Computed values

r2SCAN+rVV10 gives YAg2ScF12 (P-1) a theoretical electronic band gap of 1.4 eV.
hybrid DFT (HSE06) gives trigonal Sr$_{2}$(BH$_{4}$)I$_{3}$ (P3m1) a theoretical electronic band gap of 4.1 eV.
hybrid DFT (HSE06) gives CaRe2O8 (I-4) a theoretical electronic band gap of 5.0 eV.
DFT (PBE) predicts that tetragonal SrCu$_{2}$Si$_{2}$ (I4/mmm) has a theoretical electronic band gap of 0.0 eV.
DD-r2SCANH with spin-orbit coupling predicts that YAlO3 (Pnma) has a theoretical electronic band gap of 8.6 eV.
As measured, W5SiB2 (I4/mcm) has a band gap of 0 eV (Mo5SiB2 type (T2), a metal, no gap). DFT (r2SCAN) predicts that T2 phase W$_{5}$SiB$_{2}$ has a theoretical electronic band gap of 0.0 eV.
hybrid DFT (HSE06) gives rhombohedral La$_{2}$GeBr$_{2}$ (R$\bar{3}$m) a theoretical electronic band gap of 0.8 eV.
DFT (r2SCAN) predicts that rhombohedral PbInBr$_{3}$ (R$\bar{3}$) has a theoretical electronic band gap of 2.8 eV.
r2SCAN+rVV10 gives InSiHS (P21/m) a theoretical electronic band gap of 1.0 eV.
hybrid DFT (HSE06) gives trigonal Hg$_{2}$HfCl$_{6}$ (P312) a theoretical electronic band gap of 2.9 eV.
DFT (r2SCAN) predicts that TaNbC2 (P63/mmc) has a theoretical electronic band gap of 0.0 eV.
DFT (r2SCAN) gives rhombohedral YZnGaO$_{4}$ (R3m) a theoretical electronic band gap of 2.9 eV.